First-principles data

Crystal, Case, Method, Remark, Oxygen-17 quadrupolar coupling C_Q [MHz]
amorphous InGaZnO4 cooled from the melt at 3 K/ps, "O atom (bonded to 1 In, 1 Ga and 1 Zn; 2.45 Å from the defect) at interstitial H (charge -1; as H on metal; nearest metals Ga at 1.6 Å, Zn at 1.8 Å, Zn at 2.5 Å, Ga at 2.6 Å and Zn at 2.7 Å)", LAK on r2SCAN geometries, such values missed their lab check; a learned potential made the glass; usually not the lowest form at this charge, 5.27